Calculated properties

[AMSET without the carriers' screening of phonons (r2SCAN's bands fitted to HSE06's, with spin-orbit coupling)] Ga4GeSb2Te [I-42m], temperature: 600, bands: hse06, carriers: holes, doping: 19: AMSET power factor S²σ at optimal hole doping at 600 K = 38.4 μW/(cm K²), maximum p-type power factor along the best axis at 600 K from AMSET = 39.3 μW/(cm K²), AMSET peak σS² along the most favorable axis divided by σS² along the least favorable axis at equal p-type doping and 600 K = 1.1, p-type zT_max at 600 K for an assumed κ_lat = 1.12